Computed values

M-phase (P21/c) ZrO<sub>2</sub> (010) film with 6 layers of metal ions and vacuum on both sides, pristine surfaces, ε<sub>biaxial</sub> = -1.5%
functional: r²SCAN+rVV10
remark: not checked against measurements
in-plane stress along the cell's 5.05 Å edge (of the equally strained bulk crystal, positive if tensile): -3.93 GPa
in-plane stress perpendicular to the cell's 5.05 Å edge (of the equally strained bulk crystal, positive if tensile): -3.21 GPa
in-plane shear stress magnitude along the cell's 5.05 Å edge (of the equally strained bulk crystal): 1.34 GPa
surface stress along the cell's 5.05 Å edge (positive if tensile): -0.53 N/m
surface stress perpendicular to the cell's 5.05 Å edge (positive if tensile): 2.16 N/m
magnitude of the shear surface stress along the cell's 5.05 Å edge: 0.47 N/m